Simulation summary

Crystal & Case & Method & Remark & Result \\
\hline
SiO2(101) (α-cristobalite, 4.9 single silanols/nm²) & band of the C-O stretch of CO bonded to Ru (the lower in wavenumber of 2 such; one mode per cell) at the reacting site after the step O-Ru(C5H5)(CO)2* + H2O → O-Ru(OH)(CO)2* + CpH (earlier: RuCpEt(CO)2 binds at O-H and loses Et as C2H6), cell area 1.6 nm² & PBEsol & the product may have lower forms & mean length of the stretching bonds 1.155 Å \\
clean Si0.25Ge0.75(001)-2×1 & band of the symmetric C-H stretch of CH3 bonded to Si (one mode per cell) at the reacting site after the step SiH3CH3(g) → SiH2CH3* + H* (at the two atoms of one dimer (bare Si and bare Si)), 2.5 nm² cell & rev-vdW-DF2 & the product may have lower forms & mean length of the stretching bonds 1.102 Å \\
amorphous Si3N4 with 4.3 F and 4.3 NH per nm² & band of the N-H stretch of hydrogen-bonded NH bonded to two Si (2 modes per cell), cell area 1.2 nm² & PBEsol & one small patch, and a learned potential made the glass & mean length of the stretching bonds 1.025 Å \\
Si(100)-(2×1), with one H on each dimer atom & band of the C-C stretch of CH bonded to two C (mixed with the bend of CH bonded to two C; the highest in wavenumber of 3 such; one mode per cell) at the reacting site after the step Si-H* + CoCp2 → Si-C5H5* + CoH(C5H5), 1.2 nm² cell & rev-vdW-DF2 & the product may have lower forms & mean length of the stretching bonds 1.369 Å \\
bare Mo(110) & band of the C-O stretch of O bonded to C and two Mo (the higher in wavenumber of 2 such; one mode per cell) at the reacting site after the step W(CO)6 → W(CO)5* + CO*, 1.1 nm² cell & r2SCAN+rVV10 & the product may have lower forms & mean length of the stretching bonds 1.270 Å; Cartesian force constant between the bond's two atoms (along the bond) 42.4 eV/Å² \\
O/Ru(0001) at θ = 1/4 ML, hcp hollow sites, (2×2) & band of the symmetric Ru-C stretch of CH3 bonded to three Ru (one mode per cell) at the reacting site after the step AlMe3 → AlMe2* + Me*, cell area 1.0 nm² & r2SCAN+rVV10 & the product may have lower forms & mean length of the stretching bonds 2.328 Å; Cartesian force constant between the bond's two atoms (along the bond) 1.7 eV/Å² \\
hydroxylated m-HfO2(001) with 7.6 bridging OH/nm² & band of the O-H stretch of hydrogen-bonded OH bonded to two Hf (the lower in wavenumber of 2 such; one mode per cell) at the reacting site after the step O-H* + (O)2HfCl2* → (O)3HfCl* + HCl (earlier: HfCl4 binds at O-H and loses Cl as HCl, then the grafted group loses Cl as HCl to another O-H; one surface proton had also moved), cell area 1.1 nm² & r2SCAN+rVV10 & the product may have lower forms & mean length of the stretching bonds 1.006 Å; Cartesian force constant between the bond's two atoms (along the bond) 29.7 eV/Å²; hydrogen-bond length from H to O 1.60 Å \\
hydroxylated hexagonal La2O3(0001), with 10.0 OH per nm² & band of the O-H stretch of hydrogen-bonded OH bonded to two La (one mode per cell) at the reacting site before the step O-H* + MoO2Cl2 → O-MoO2Cl* + HCl, 1.2 nm² cell & rev-vdW-DF2 & one of several forms of this termination & mean length of the stretching bonds 0.980 Å \\
hydroxyl-covered (0001) face of alpha-Al2O3 with 15.3 bridged OH groups/nm² & band of the antisymmetric Ru-C stretch of CH bonded to two C and Ru (2 modes per cell) at the reacting site after the step O-H* + RuCp2 → O-Ru(C5H5)* + CpH, cell area 1.4 nm² & rev-vdW-DF2 & the product may have lower forms & mean length of the stretching bonds 2.113 Å \\
a-InGaZnO4 terminated by OH at an areal density of 6.9 nm⁻² & band of the Ga-O stretch of OH bonded to Ga (the higher in wavenumber of 2 such; one mode per cell) at the reacting site before the step O-H* + O-AlMe2* → (O)2AlMe* + CH4 (earlier: AlMe3 monomer binds at O-H and loses Me as CH4), cell area 1.2 nm² & r2SCAN+rVV10 & one small patch, and a learned potential made the glass & mean length of the stretching bonds 1.792 Å \\
Al(111) with no preadsorbed species & band of the symmetric N-C stretch of CH3 bonded to N (4 modes per cell) at the reacting site after the step Hf(NMe2)4 → Hf(NMe2)3* + NMe2*, cell area 1.1 nm² & rev-vdW-DF2 & the product may have lower forms & mean length of the stretching bonds 1.462 Å \\
bare GaAs(110) surface & band of the Ga-N stretch of N bonded to two C and Ga (mixed with the motion of the slab's own bonds; skeletal bend at N bonded to two C and Ga; the lower in wavenumber of 2 such; one mode per cell) at the reacting site after the step SiMe3(NMe2) → SiMe3* + NMe2*, cell area 1.4 nm² & PBEsol & the product may have lower forms & mean length of the stretching bonds 1.869 Å \\
W(110) with no preadsorbed species & band of the W-C stretch of CH bonded to two C and W (mixed with the skeletal bend at CH bonded to two C and three W; bend of CH bonded to two C and W; the higher in wavenumber of 2 such; one mode per cell) at the reacting site after the step RuCp2 → Ru(C5H5)* + C5H5*, cell area 1.1 nm² & rev-vdW-DF2 & the product may have lower forms & mean length of the stretching bonds 2.161 Å \\
hydroxylated m-ZrO2(001) with 7.5 bridging OH/nm² & band of the O-H stretch of OH bonded to Hf and two Zr (one mode per cell) at the reacting site after the step O-H* + HfCl4 → O-HfCl3* + HCl, cell area 1.1 nm² & r2SCAN+rVV10 & the product may have lower forms & mean length of the stretching bonds 0.965 Å; Cartesian force constant between the bond's two atoms (along the bond) 47.6 eV/Å² \\
Ge(100)-(2×1), with one SH and one H on each dimer, and every SH on the same side of the row & band of the S-H stretch of weakly hydrogen-bonded SH bonded to Ge (one mode per cell) at the reacting site after the step S-H* + SiMe3(NMe2) → S-SiMe3* + HNMe2, 1.3 nm² cell & PBEsol & the product may have lower forms & mean length of the stretching bonds 1.379 Å \\
Co(0001) with no preadsorbed species & band of the symmetric Co-O stretch of O bonded to three Co (one mode per cell) at the reacting site after the step MoO2Cl2 → MoOCl2* + O*, cell area 0.8 nm² & r2SCAN+rVV10 & the product may have lower forms & mean length of the stretching bonds 1.854 Å; Cartesian force constant between the bond's two atoms (along the bond) 9.8 eV/Å² \\
bare GaN(10-10) & band of the antisymmetric Ga-N stretch of N bonded to three Ga and Hf (mixed with the skeletal bend at Ga bonded to four N; the 3rd highest in wavenumber of 3 such; 3 modes per cell) at the reacting site after the step Hf(NMe2)4 → Hf(NMe2)3* + NMe2*, 1.0 nm² cell & PBEsol & the product may have lower forms & mean length of the stretching bonds 2.034 Å \\
Ta(110) with no preadsorbed species & band of the symmetric Ta-C stretch of CH bonded to two C and two Ta (mixed with the skeletal bend at CH bonded to two C and two Ta; the higher in wavenumber of 2 such; one mode per cell) at the reacting site after the step RuCp2 → Ru(C5H5)* + C5H5*, cell area 1.2 nm² & r2SCAN+rVV10 & the product may have lower forms & mean length of the stretching bonds 2.366 Å; Cartesian force constant between the bond's two atoms (along the bond) 4.0 eV/Å²; share of the named motion in the band 52 % \\
Si0.5Ge0.5(100), dimers OH-terminated on Si and H-terminated on Ge, alternating sides along the row & band of the Ge-H stretch of GeH bonded to three Si (one mode per cell) at the reacting site before the step O-H* + HfCl4 → O-HfCl3* + HCl, cell area 1.2 nm² & rev-vdW-DF2 & one random arrangement of the alloy & mean length of the stretching bonds 1.558 Å \\